Crystal & Space group & Case & Method & Density of states within about 0.4 eV of the Fermi energy [states/eV per atom] & Degree of spin polarisation around EF [%] & Total magnetization of the cell [μ_B] & Highest spin magnetic moment among all atomic sites [μ_B] \\
\hline
AlFe2Si & Pm-3m & neutral antisite Fe on the Al sublattice (8-fold site), simulation box of 32 atoms & PBEsol & 0.777 & -0.25 & 2.898 & 2.224 \\